Calculated properties

[r²SCAN+U] Mo3V2O12 in Pbcn: density = 3.42 g/cm³, energy above competing phases = 11 meV/atom
[r2SCAN meta-GGA] HgAgPd2 in P4/mmm: density = 12.93 g/cm³, energy above competing phases = -9 meV/atom, cohesive energy = 3.07 eV/atom, states at Fermi level = 0.22 per eV per atom
[r2SCAN meta-GGA] SrAl2S4 (strontium thioaluminate) in Cccm: density = 2.25 g/cm³, energy above competing phases = 762 meV/atom, cohesive energy = 3.91 eV/atom
[DFT (PBEsol)] Pt7Y16Ge8 in Pm: density = 7.91 g/cm³, energy above competing phases = 36 meV/atom, states at Fermi level = 0.51 per eV per atom
[r²SCAN+rVV10] Sn3Mg3Sb2I12 in P3m1: density = 4.93 g/cm³, energy above competing phases = 24 meV/atom, cohesive energy = 2.70 eV/atom
[r2SCAN meta-GGA] AlInCu2Se2S2 in P1: density = 4.78 g/cm³, energy above competing phases = 42 meV/atom, cohesive energy = 3.82 eV/atom
[r2SCAN meta-GGA] RuNiSi2 in P21: density = 7.47 g/cm³, energy above competing phases = -4 meV/atom, cohesive energy = 5.66 eV/atom, states at Fermi level = 0.10 per eV per atom
[r²SCAN+D4] Bi4AuTe3 in R-3m: density = 9.05 g/cm³, energy above competing phases = 20 meV/atom, states at Fermi level = 0.26 per eV per atom
[r2SCAN meta-GGA] SrThCu2Ge2N2 in P4mm: density = 7.92 g/cm³, cohesive energy = 4.85 eV/atom, states at Fermi level = 0.214 per eV per atom
[r2SCAN meta-GGA] Ir2Si3 in P63/mmc: density = 10.24 g/cm³, energy above competing phases = 111 meV/atom, cohesive energy = 6.22 eV/atom, states at Fermi level = 0.29 per eV per atom
[r2SCAN meta-GGA] Zr2SiN4 in Fd-3m: density = 5.36 g/cm³, cohesive energy = 6.35 eV/atom, states at Fermi level = 0.157 per eV per atom
[r²SCAN+U] PbBaRbF5 in Cc: density = 5.01 g/cm³, energy above competing phases = 69 meV/atom
[r2SCAN meta-GGA] CrB-type niobium monoboride: density = 7.54 g/cm³, energy above competing phases = -49 meV/atom, cohesive energy = 7.14 eV/atom, states at Fermi level = 0.23 per eV per atom; vs observed: density = 7.5 g/cm³ (theoretical (X-ray) density)
[r2SCAN meta-GGA] Pt3Th3Sb4 in I-43d: density = 11.99 g/cm³, energy above competing phases = -219 meV/atom, cohesive energy = 5.78 eV/atom
[r2SCAN meta-GGA] AlCr2B2 MAB phase: density = 5.40 g/cm³, energy above competing phases = -12 meV/atom, cohesive energy = 4.98 eV/atom, states at Fermi level = 0.56 per eV per atom
[r²SCAN+rVV10] HgNb8P4Se8 in P-6m2, no spin: density = 6.49 g/cm³, cohesive energy = 5.26 eV/atom, states at Fermi level = 0.326 per eV per atom
[r2SCAN meta-GGA] InPt2Pa in P63/mmc: density = 14.98 g/cm³, energy above competing phases = 27 meV/atom, cohesive energy = 5.95 eV/atom, states at Fermi level = 0.73 per eV per atom
[r²SCAN+U+rVV10] Cd2In2Se5 in R3m: density = 5.67 g/cm³, energy above competing phases = 42 meV/atom
[r2SCAN meta-GGA] Pt9Sc8Ca2 in I4/mmm: density = 10.03 g/cm³, energy above competing phases = 27 meV/atom, cohesive energy = 5.82 eV/atom, states at Fermi level = 0.51 per eV per atom
[r2SCAN meta-GGA] BaBePO4F in P21/c: density = 4.01 g/cm³, cohesive energy = 5.83 eV/atom; vs observed: BaBePO4F (babefphite): density = 4.31 g/cm³
[r2SCAN meta-GGA] AlSc5 in P-6m2: density = 3.02 g/cm³, energy above competing phases = 147 meV/atom, cohesive energy = 4.00 eV/atom, states at Fermi level = 1.24 per eV per atom
[r²SCAN+rVV10] CsV2Sb2 in C2/m: density = 5.70 g/cm³, energy above competing phases = 91 meV/atom, cohesive energy = 3.58 eV/atom, states at Fermi level = 0.31 per eV per atom
[r2SCAN meta-GGA] Re5In3Rb2O20 in C2: density = 5.39 g/cm³, energy above competing phases = 116 meV/atom, cohesive energy = 5.21 eV/atom
[r²SCAN+rVV10] Sn3S2O24Se4 in P21/c: density = 4.28 g/cm³, energy above competing phases = 43 meV/atom, cohesive energy = 4.01 eV/atom